DFT results

- bare In0.5Ga0.5As(110), surface As atom (bonded to 2 Ga and In, and to Mo of the adsorbate; 0.4 Å below the adsorbate-free surface's top heavy atom) beside intact adsorbed MoO2Cl2, coverage 0.69 per nm²: r2SCAN on r2SCAN+rVV10 geometries (remark: the alloy is an ordered stand-in) atoms-in-molecules (AIM) charge on As in the ground state -0.69 e, Bader charge on As in the core-hole state, including the charge of the hole -0.76 e
- zinc-blende GaAs [F-43m], Zn on Ga's site next to a vacancy of As, charge +2, atom: As with 1 Zn at 2.38 Å and 3 Ga at 2.43 to 2.46 Å, 2.4 Å from the defect: DFT (r2SCAN) QTAIM atomic charge of As in the ground state -0.68 e, shift in the QTAIM atomic charge of As from its value in the defect-free crystal -0.01 e
- wurtzite GaN, Zn_{Ga}-As_{N}, charge +1, atom: As with 3 Ga at 2.30 Å and 1 Zn at 2.35 Å, part of the defect: DFT (r2SCAN) (remark: the ground state's spin is unsure) QTAIM atomic charge of As in the ground state -0.55 e